TaNbIr4 (P1) by OFR2 (remark: doubtful: it includes the strain energy of another functional's geometry) => mixing energy relative to TaIr2 and NbIr2 in the C2/m structure 0.222 meV atom⁻¹